First-principles data

BaSnF6 (R-3m, #166) was studied in r²SCAN+rVV10, where its magnetization M equals 0.0 μB/atom. Within r2SCAN meta-GGA, a (111) slab of Sr2ScF7 (P2_1/c, #14) is found to have a surface energy per unit area of 0.6 J/m^2. Within r2SCAN meta-GGA, Ba3Sn4P6 (P21/m) is found to have a magnetization M of 0.0 μB/atom. Within r²SCAN linear response, Monte Carlo, Fe2Pt (I4_1/amd, #141) (transition: Curie) is found to have a TC from linear-response Jij of 1128 K. Mn2Ti3O8 (P4332) was studied in HSE06 hybrid DFT, where its largest atomic magnetic moment equals 4.06 Bohr magnetons, its saturation magnetisation μ_0M_s equals 0.00 T and its energy of the lowest non-ferromagnetic order relative to the ferromagnetic state equals -10 meV per magnetic atom. Cs2LiScCl6 (R-3m, #166) was studied in HSE06 hybrid DFT, where its calculated lowest direct bandgap equals 5.42 eV. Within r²SCAN+U, alpha-CoV2O6 (C2/m) is found to have a shear modulus of 39 GPa and a tensile modulus of 96 GPa. gamma-Na2BeF4 (Pnma) was studied in diffusion Monte Carlo on cohesion (with LDA's fixed nodes), where its DMC atomization energy per atom equals 4.59 eV/atom.